Within transition-state theory on optB88-vdW//r2SCAN+rVV10, the reaction OH* + Hacac → acac* + H2O (Hacac = acetylacetone (enol)) on amorphous SiO2 with 4.1 OH per nm² (1.45 nm² cell, gas at 10 Pa) (remark: r2SCAN+rVV10 missed its lab check on sticking probabilities; a higher saddle may lie on the way; one patch of a glass that a learned potential made; the slab has a lower form) is found to have a log10 of net reaction events per site per second at 150 °C, disregarding competing reactions of -5.9, a log10 of net reaction events per site per second at 250 °C, disregarding competing reactions of -4.4, a log10 of net reaction events per site per second at 350 °C, disregarding competing reactions of -4.0 and a log10 of net reaction events per site per second at 450 °C, disregarding competing reactions of -3.7.